Pnma GeSe(100) on Fddd SrN6(001)
functional: r2SCAN+rVV10
interfacial work of separation: 0.169 J/m2
shortest nearest-neighbor distance across the interface: 3.14 angstrom
interfacial dipole energy: 0.158 eV

orthorhombic scandium monogermanide (111)/hexagonal ruthenium(0001) stack
functional: r2SCAN+rVV10
interfacial work of separation: 3.57 J/m2
shortest nearest-neighbor distance across the interface: 2.39 angstrom
junction contact potential: -0.982 eV